crystal & space group & system & theory & remark & result \\
\hline
polar orthorhombic HfO$_{2}$ (space group 29) with cation-site Ca at 3.12% and compensating O vacancies on 1.56% of the O sublattice & - & (111) film with ε$_{xx}$ = ε$_{yy}$ = 0% in the film plane, one Hf$_{31}$CaO$_{63}$ SQS supercell, homogeneous reversal via space group Pbcm, O atoms traversing the cation planes & r2SCAN & the same calculation in r2SCAN+rVV10 missed its lab check; real films switch at far lower fields & intrinsic E$_{c}$ from the steepest slope of the path (forward) 20.0 MV/cm; intrinsic coercive field from max. dE/dP along the path, backward switching 19.2 MV/cm \\
gaseous FeBr(CO)3 & - & name: bromotricarbonyliron & ωB97M-V//ωB97X-D3(BJ) & a ground state's spin is unsure; spin-contaminated & anion energy change on optimisation from the neutral molecule's geometry -1.19 eV \\
tetragonal GeSi$_{3}$ & P-4m2 & Pd replacing Si, chemically ordered alloy, 1c position with a first shell of 4 Si at a mean radius of 2.36 Å & r2SCAN & the spin is unsure & unpaired-electron count n$_{unp}$ at a net charge of +2 0.0; unpaired-electron count n$_{unp}$ at a net charge of +1 1; unpaired-electron count n$_{unp}$ at a net charge of 0 0.0; unpaired-electron count n$_{unp}$ at a net charge of -1 1; local magnetic moment on the Pd atom in charge state +1, within its PAW sphere 0.17 Bohr magnetons; local magnetic moment on the Pd atom in charge state -1, within its PAW sphere 0.18 Bohr magnetons \\
dissociative electron attachment to gas-phase SnBr$_{3}$ yielding Br⁻ and SnBr$_{2}$ & - & - & CCSD(T)//ωB97X-D3(BJ) & not checked against measurements & 0 K thermochemical threshold energy -1.90 eV \\
cubic Ag & Fm-3m & unsupported (111) film with a thickness of 0.47 nm, made, thickness of 2 atomic planes & PBEsol on rescaled r2SCAN geometries & not checked against measurements & energy ΔE above the bulk crystalline phase (T = 0 K) 0.442 eV atom⁻¹; surface excess energy based on nominal area at 0 K 0.99 J m⁻² \\
interstitially incorporated Cu in amorphous Sc$_{2}$O$_{3}$ & - & q = 0 e, averaged over the simulation cells & DD-PBE0 on r2SCAN geometries & not checked against measurements; a learned potential made the glass; charge or spin leaves the guest in some cells & energy barrier to migrate 10 Å from the most stable site 1.30 eV \\
WSi2 & - & step along [3-31] on the (110) surface, C11b structure, unreconstructed, one layer high, from the vicinal (3 2 -3) surface with terraces 5.7 Å wide, for the W atom with 8 neighbours within 3.13 Å & PBEsol & - & displacement Δz from the ideal bulk site along the outward normal of the vicinal surface -0.12 Å; mean bond-length relaxation (d − d$_{bulk}$)/d$_{bulk}$ -1.7 %; occupied d-band center relative to the Fermi level -2.54 eV \\
OH- and NH-terminated β-Si$_{3}$N$_{4}$(0001) (6.0 OH/nm², 6.0 NH/nm²) & - & reaction N-H* + RuO4 → N-RuO3(OH)*, cell footprint 1.50 nm² & r2SCAN+rVV10 & this method missed its lab check on barriers; a lower path may exist; the slab has a lower form & E$_{TS}$ − E$_{IS}$, with the adsorbed state as initial state (IS) 2.24 eV; energy of the transition state with respect to the separated reactants 1.74 eV \\